{"compound": "Al-site Co at the commensurate CoAl(110)/3C-SiC(111) heterointerface, Si-terminated on the SiC side", "system": "antisite areal density 1/0.90 nm⁻², 8:11 coincidence-site supercell, twisted by 12.4°, with 3.1% and -3.3% strain on SiC", "method": "r2SCAN", "remark": "this method missed its lab check; an idealized interface, with no sites tried inside the SiC; the host has moments that may be an artifact; the interface was relaxed in a higher electronic state; includes a transfer of charge that parted faces wouldn't have", "Rice–Wang strengthening energy per antisite atom on the SiC fracture surface (positive if strengthening, negative if embrittling) [eV]": 2.43, "change in the ideal work of separation per unit area, antisite on the SiC fracture surface [J/m²]": 0.43}
{"compound": "Si on the Ni site at the (101) twin boundary in MnP-type NiSi", "system": "1 antisite/1.01 nm²", "method": "r2SCAN", "remark": "not checked against measurements; the fracture surfaces are metastable", "Rice-Wang Δ(2γ_int) per antisite atom, negative if embrittling, with the antisite atom at its most stable site on either fracture surface [eV]": -0.94, "antisite-induced change in the work of separation per area, most stable site on either fracture surface [J/m²]": -0.15, "antisite free-surface segregation energy, preferred site on either fracture surface vs bulk NiSi substitutional site (negative if favourable) [eV]": -2.80}
{"compound": "substitutional Al on the Ni site at the Σ3 (111)[1-10] symmetric tilt grain boundary of CsCl-type NiAl", "system": "1 antisite/0.57 nm²", "method": "PBEsol", "remark": "not checked against measurements; a lower, rearranged form isn't counted", "Rice-Wang Δ(2γ_int) per antisite atom, negative if embrittling, with the antisite atom at its most stable site on either fracture surface [eV]": -1.17}
{"compound": "Al substituting for Cu at the metastable Σ5 (310)[001] symmetric tilt grain boundary in θ-CuAl₂", "system": "1 antisite/0.91 nm²", "method": "RPBE", "remark": "not checked against measurements", "Rice-Wang Δ(2γ_int) per antisite atom, negative if embrittling, with the antisite atom at its most stable site on either fracture surface [eV]": -0.51}
{"compound": "Si substituting for Co at the coincidence interface of B20 CoSi(001) with bcc Ta(110)", "system": "area per antisite 1.15 nm², commensurate at 6:15 surface cells, twist angle of 1°, in-plane strains of 2.7% and -3.2% in Ta", "method": "RPBE", "remark": "the same calculation in r2SCAN missed its lab check; an idealized interface, with no sites tried inside the Ta; the interface was relaxed in a higher electronic state; the host has moments that may be an artifact; the conductor would break within itself first", "Rice-Wang change in the work of separation per antisite atom, antisite on the Ta fracture surface (negative if embrittling) [eV]": -0.17}
{"compound": "Si replacing W at the coincidence heterointerface of the tetragonal polymorph of WSi₂, (110) face, and the N-terminated (111) face of TiN", "system": "antisite areal density 1/0.71 nm⁻², 4:9 coincidence-site supercell, twisted by 0.2°, with 1.2% and 0.4% strain on TiN", "method": "PBEsol", "remark": "the same calculation in r2SCAN missed its lab check; an idealized interface, with no sites tried inside the TiN", "Rice–Wang strengthening energy per antisite atom on the WSi₂ fracture surface (positive if strengthening, negative if embrittling) [eV]": -2.27}
{"compound": "Si substituting for Co at the coincidence interface of Si-terminated CoSi2(111) with Ta-terminated WC-type TaN(0001)", "system": "antisite areal density 1/0.86 nm⁻², 7:12 coincidence-site supercell, twisted by 10.9°, with -2.2% and -2.2% strain on TaN", "method": "RPBE", "remark": "the same calculation in r2SCAN missed its lab check; an idealized interface, with no sites tried inside the TaN; the conductor would break within itself first", "Rice–Wang strengthening energy per antisite atom on the TaN fracture surface (positive if strengthening, negative if embrittling) [eV]": -0.04}
{"compound": "Rh substituting for Al at the Σ3 (111)[1-10] symmetric tilt grain boundary in CsCl-type RhAl", "system": "one antisite atom per 0.61 nm²", "method": "PBEsol", "remark": "not checked against measurements; the fracture surfaces are metastable", "Rice-Wang change in work of separation per antisite atom, with the antisite atom left at its as-cleaved site (negative = embrittling) [eV]": 0.45}